Calculated properties

YSb3Se6 (P2_1/m) by r2SCAN+rVV10 → crystallographic density D_x 5.56 g/cm3, decomposition energy ΔE_d (compound minus competing phases) 12 meV atom⁻¹, E_coh 3.65 eV atom⁻¹
Mn3CrSe6 (manganese chromium selenide) (R-3) by r²SCAN → volume per atom 21.1 A^3/atom
AgBSe2 (I-42d) by HSE06 → enthalpy of formation -0.15 eV atom⁻¹
RbLuO2 (rubidium lutetium oxide) (R-3m), gap: HSE06, wavelength: 589, thickness: 500 by r2SCAN with independent particles and HSE06's gap, at 589 nm → sub-direct-gap refractive index n(589 nm) 1.89, optical birefringence at λ = 589 nm (provided ħω is below the direct bandgap) 0.061
europium oxybromide (P4/nmm) by r²SCAN → computed band gap E_g 0.00 eV
Si2BAs (I-42d), H interstitial by r2SCAN, against HSE06's band edges → E_C − E_D 0.12 eV, deepest defect energy level (above the VBM or below the CBM, whichever is closer) 0.12 eV, acceptor ionization energy 0.51 eV, formation energy of H_i⁺ at the VBM 1.39 eV
CuGe12Si16P3 (P1), (010) surface by r²SCAN → γ_surf 1.20 J/m^2
PbSi7N10 (Pc) by HSE06 → computed band gap E_g 3.92 eV
InNb3O9 (indium niobium oxide) (P2_1) by DD-r2SCANH with spin-orbit coupling → computed band gap E_g 4.83 eV
Sr6Si2O (P2_1/c) by r²SCAN → crystallographic density D_x 3.50 g/cm3, decomposition energy ΔE_d (compound minus competing phases) 72 meV atom⁻¹, E_coh 3.46 eV atom⁻¹
Fe-Ir compound Fe3Ir13 (Im-3m) by r²SCAN (remark: the magnetic order is undecided) → largest atomic magnetic moment 3.26 μ_B, magnetization 0.17 T, modulus of the electron spin polarization P(E_F) 1 %, ferromagnetic stabilization energy relative to the lowest competing magnetic order -81 meV per magnetic atom
TbFe4B (terbium iron boride) (P6/mmm) by r²SCAN → enthalpy of formation -0.17 eV atom⁻¹
Ba-Au compound BaAu5 (P6/mmm), compare: mixture by PBEsol against the same mixture relaxed again → E(compound) − E(competing-phase mixture) in PBEsol -56 meV atom⁻¹
manganese(II) orthosilicate (Pnma) by r²SCAN → magnetization M 0.00 μ_B/atom
NaCaBr3 (sodium calcium bromide) (R-3) by r2SCAN+rVV10 → crystallographic density D_x 3.30 g/cm3, decomposition energy ΔE_d (compound minus competing phases) 6 meV atom⁻¹, E_coh 3.65 eV atom⁻¹
La-Ga compound LaGa2 (P6/mmm) by PBEsol → computed band gap E_g 0.00 eV [measured: band gap = 0 eV (a metal, no gap)]
CaPd4Si2 (calcium palladium silicide) (P4_2/mnm), (211) surface plane by r²SCAN → r2SCAN molecular adsorption energy of N2 -0.27 eV
LiBa16Cu15O24 (lithium barium copper oxide) (Cm), spin-restricted by r2SCANh → computed band gap E_g 3.11 eV
Ca8Ge7AsO24 (P-1) by PBEsol → incompressibility 181 GPa
TiMoC2 (titanium molybdenum carbide) (R-3m) by r²SCAN → enthalpy of formation -0.52 eV atom⁻¹
Ta-Ru-Sn compound Ta2Ru3Sn2 (R3m) by r²SCAN → magnetization M 0.00 μ_B/atom
MgHg3Te4 (magnesium mercury telluride) (P-43m), O interstitial by r2SCAN+rVV10 → O binding energy (one added atom) 1.07 eV, volume change on inserting one O atom -3.1 Å³, net spin moment change of the simulation cell after inserting one oxygen atom 0.00 μ_B
Cs8In2O7 (P21/c), (110) surface by r²SCAN (remark: may be polar) → γ_surf 0.35 J/m^2
Sn3O4 (P21/c) by r²SCAN → crystallographic density D_x 5.94 g/cm3, decomposition energy ΔE_d (compound minus competing phases) 15 meV atom⁻¹, E_coh 4.61 eV atom⁻¹